First-principles data

the gas-phase ion-pair formation e⁻ + Ta(iPr)Cl4 → TaCl4⁻ + iPr⁺ + e⁻ by PBE0-D3(BJ)//ωB97X-D3(BJ) (remark: not checked against measurements; a ground state's spin is unsure) → thermochemical threshold energy at 0 K 7.60 eV
a-In2O3, O atom (bonded to 4 In; 3.63 Å from the defect) at interstitial H (charge -1; as a hydroxyl; nearest metals In at 2.6 Å, In at 2.7 Å, In at 3.0 Å, In at 3.1 Å and In at 3.2 Å) by r2SCAN (remark: such values missed their lab check; a learned potential made the glass; it may ionize in a larger cell; metals trap two of the electrons, and in HSE06 such forms are almost never as stable as charge +1; includes a lasting rearrangement of the glass) → quadrupole coupling C_Q of ¹⁷O -1.49 MHz, field-gradient asymmetry η 0.63